Calculated properties

O5Sc6 [C2/m] was studied in DFT (r2SCAN), where its free-carrier plasma frequency equals 3.10 eV, its vF,rms equals 3.10 ×10⁵ m/s, its product of electrical resistivity ρ and carrier mean free path λ equals 16.8 ×10⁻¹⁶ Ω m², its minimum plasma frequency equals 2.80 eV, its max. plasma freq. equals 3.43 eV and its ρλ product along the best axis equals 14.1 ×10⁻¹⁶ Ω m².
C22H36CdN6O10S4 [P-1] was studied in r2SCAN+rVV10, where its number of 2p electrons per carbon atom in filled states equals 2.7, its centroid of the occupied C 2p PDOS (E_VBM = 0) equals -5.63 eV, its number of 2p electrons per oxygen atom in filled states equals 4.5, its centroid of the occupied O 2p PDOS (E_VBM = 0) equals -3.54 eV, its number of 3p electrons per sulfur atom in filled states equals 4.4 and its centroid of the occupied S 3p PDOS (E_VBM = 0) equals -1.67 eV.
Bi6O20P4Pb [P-1] was studied in DFT (r2SCAN), where its B/G equals 1.79, its longitudinal sound velocity equals 3.98 km/s, its shear wave velocity equals 2.25 km/s, its mean sound speed equals 2.50 km/s, its Debye temperature TD equals 311 K and its lower limit of lattice thermal conductivity equals 0.82 W/mK.
C13H22O3 [P21] was studied in r2SCAN+rVV10, where its CBM effective mass equals 44.00 m0.
Within DFT (r2SCAN), Co2InNNi [P4/mmm] is found to have a number of 5p electrons per indium atom in filled states of 2.4, a barycentre of the filled part of the In 5p band referenced to the Fermi energy of -4.06 eV, a number of 2p electrons per nitrogen atom in filled states of 4.3 and a barycentre of the filled part of the N 2p band referenced to the Fermi energy of -6.78 eV.
Within DFT (r2SCAN), IrPt5Sc4 [C2/m] is found to have a real dielectric function ε1(633 nm) of -4.1 and an ε″(633 nm) of 19.
BaMo2O8Rb2 [R-3m] was studied in DFT (r2SCAN), where its electron effective mass in the ab plane equals 3.4 m0 and its me* along c equals 4.0 m0.
Within DFT (r2SCAN), GeLa2O8Ru [C2] is found to have a principal EFG component Vzz at the Ge site of -3.99 ×10²¹ V/m², a (Vxx − Vyy)/Vzz at the Ge site of 0.32, a Ge quadrupolar coupling constant CQ (absolute value) of 18.9 MHz, a highest NQR transition frequency for Ge of 3.12 MHz, a principal EFG component Vzz at the Ru site of 13.7 ×10²¹ V/m² and a (Vxx − Vyy)/Vzz at the Ru site of 0.46.